Zn2SnGeO6 (R3) / HSE06 hybrid DFT / formation energy per atom -1.6 eV atom⁻¹
Co2Sn3 (P-3m1) / SevenNet-l3i5 (machine-learned potential) / formation energy per atom 0.0 eV atom⁻¹
PtMnTe4 (P2/m) / r2SCAN meta-GGA (remark: not the ground state; doubtful: it includes the strain energy of another functional's geometry) / formation energy per atom -0.4 eV atom⁻¹
CaZnAl (C2/m) / r2SCAN meta-GGA / formation energy per atom -0.3 eV atom⁻¹
LaAu5Zn (I-4m2) / DFT (PBEsol) / formation energy per atom -0.5 eV atom⁻¹
KNa2POS3 (Cm) / r²SCAN+D3(BJ)-ATM (remark: doubtful: it includes the strain energy of another functional's geometry) / formation energy per atom -1.5 eV atom⁻¹
Zr4AsP (Imma) / DFT (PBEsol) / formation energy per atom -1.0 eV atom⁻¹
AgCu4Sn (F-43m) / HSE06 hybrid DFT / formation energy per atom 0.0 eV atom⁻¹
CsMg4As3 (P4/mmm) / DFT-LDA / formation energy per atom -0.7 eV atom⁻¹
SrSiAs2 (I-42d) / r²SCAN+D3(BJ) / formation energy per atom -0.8 eV atom⁻¹
Fe2Co3Pd (P4mm) / HSE06 hybrid DFT (remark: doubtful: the cell isn't fully relaxed) / formation energy per atom -0.3 eV atom⁻¹
Na2H2I3Br (Fmm2) / PET-OMat-S (machine-learned potential) / formation energy per atom -0.8 eV atom⁻¹